| crystal | system | method | remark | monolayer (1L) 2D stiffness C11 [N/m] | monolayer (1L) 2D stiffness C12 [N/m] |
|---|---|---|---|---|---|
| a parallel bilayer of WSi2N4 sliding from AbBcBbA BcCaCcB to AbBcBbA CaAbAaC stacking | under a vertical pressure of 2 GPa, sites lettered from the bottom, anions in capitals | r2SCAN+rVV10 | not checked against measurements | 601.3 | 168.4 |